La2SmAg [I4/mmm] by MACE-MPA-0 (machine-learned potential) (remark: not the ground state; without LO-TO splitting) -> top optical phonon 92 cm-1
cubic PbLa2O4 [Fd-3m] by HSE -> computed band gap 3.83 eV
tetragonal MgAu2SiS4 [I-42m] by DD-r²SCANH -> computed band gap 1.65 eV
rhombohedral Co5Pd3 [R3m], ferromagnetically ordered by GGA-PBEsol -> net moment 1.21 μB/atom
monoclinic C3H5N5 [P2_1/c] by PET-OMat-S+D3(BJ) (machine-learned potential) -> lowest optical phonon at the zone centre (negative if imaginary) 39.67 cm⁻¹
tetragonal FeMnPt3Ni [P4mm], 4 GPa by GGA-PBEsol (remark: not the ground state) -> net moment 1.01 μB/atom
Sr4PBr5 [C2/m] by r²SCAN -> mean distance from the P site to its 6 nearest neighbours 3.034 Å
C2H3N [P21/c], at 3 GPa by r²SCAN+D3(BJ) -> lowest optical phonon at the zone centre (negative if imaginary) 95.32 cm⁻¹
HfTi2Ni4Sb4 [Ama2] by r²SCAN -> mean electron mass 1.30 m_e
hexagonal SiSn [P6_3mc], (0001) in-plane biaxial strain of +1% by r²SCAN -> volume 27.6 Å³/atom
CuPd3Au2Sn8 [Pm] by GGA-PBEsol -> density of states within about 0.4 eV of the Fermi level 0.356 states/eV per atom
Heusler TiCu2Al, (111) in-plane biaxial strain of -1.2% by r²SCAN -> computed band gap 0.00 eV